Zn3PdCu4 [Im-3m, no. 229] was studied in GGA-PBEsol (remark: doubtful: the cell and its end members may not have kept one structure), where its alloy formation enthalpy from the Pm-3m parent compounds PdCu and ZnCu equals -37.67 meV per atom.